DFT results

[PBEsol+DMFT] Ni7Au2 (P-31m, #162), neutral point defect V_Au, supercell of 27 atoms: largest long-lived d-shell local moment in the paramagnetic state = 0.473 Bohr magnetons, largest instantaneous d-shell moment m_inst = 1.049 Bohr magnetons